When tetragonal Fe2LiNaTe4 (space group I-42m, no. 121) is calculated with HSE06, the calculated bandgap energy is 1.10 eV. When wolframite-type manganese tungsten oxide is calculated with r2SCAN, the calculated bandgap energy is 1.71 eV.